At the rev-vdW-DF2 level, Ru(CH3NC(CH3)NCH2)(Me-amd)(CO)2 adsorbed on Ru(0001) (Me-amd: N,N'-dimethylacetamidinate) (remark: some starts fell apart, so it may be short-lived) shows a net Bader charge on the adsorbate of -1.07 e, a work function change on adsorption (one adsorbate per 1.59 nm²) of -1.01 eV and a highest harmonic wavenumber of the adsorbate of 3095 cm-1. At the r2SCAN+rVV10 level, MoCl5 on clean Mo(110) (undissociated, 0.89 molecules/nm²) (remark: at best metastable, as a reacted form is lower in r2SCAN+rVV10) shows a net Bader charge on the adsorbate of -1.80 e, a work function change on adsorption of 0.80 eV and a magnitude of the adsorbate's Hirshfeld spin moment of 0.75 μB. At the rev-vdW-DF2 level, atomic Ir adsorbed on Ir(111) precovered with 5.8 CO per nm² (simulation cell of 1.03 nm² in the surface plane) shows a net Bader charge on the adsorbate of 0.25 e, a work function change on adsorption of 0.01 eV and a highest harmonic wavenumber of the adsorbate of 191 cm-1. According to r2SCAN+rVV10, AlBr3 adsorbate on the (101) surface of α-cristobalite SiO2 with a single silanol coverage of 4.9 per nm² (undissociated, 0.61 molecules/nm²) has a net Bader charge on the adsorbate of 0.06 e and a vacuum level shift on adsorption of 0.53 eV.